Simulation summary

ZrO2 (Pca2₁), (101) film, ε_biax = 0%, homogeneous ferroelectric switching with a tetragonal intermediate structure; r2SCAN (remark: the same calculation in r2SCAN+rVV10 missed its lab check; real films switch at far lower fields); intrinsic coercive field from the path's steepest slope (forward): 11.1 MV/cm; intrinsic coercive field from the path's steepest slope (backward): 10.8 MV/cm
polar orthorhombic (Pca21) ZrO2 with Ga on 6.25% of the cation sites and compensating vacancies on 1.56% of the O sites, (001) film at +1% biaxial strain, one quasi-random Zr30Ga2O63 cell, uniform polarization reversal with oxygen crossing the cation planes, through Pbcm; r2SCAN+rVV10 (remark: this method missed its lab check; real films switch at far lower fields); intrinsic coercive field from the path's steepest slope (forward): 15.3 MV/cm; intrinsic coercive field from the path's steepest slope (backward): 13.2 MV/cm
Mg and Hf co-doped wurtzite GaN (8.33% and 8.33% of cation sites, respectively), biaxially strained (+2%) (0001) film, single Ga40Mg4Hf4N48 SQS, coherent polarization reversal through the layered hexagonal phase; LDA (remark: the same calculation in r2SCAN+rVV10 missed its lab check; real films switch at far lower fields); intrinsic coercive field from the path's steepest slope (forward): 28.2 MV/cm; intrinsic coercive field from the path's steepest slope (backward): 27.9 MV/cm